[PBE+U] Cu4MnF7 (space group F-43m): maximum local spin moment = 4.580 μ_B
[DFT-LDA] In2AlGaAsSb3 (space group Amm2), shear strain of +5.4% between the [001] and [010] directions: E_strained − E_unstrained = 9.108 meV per atom, shear stress = 1.797 GPa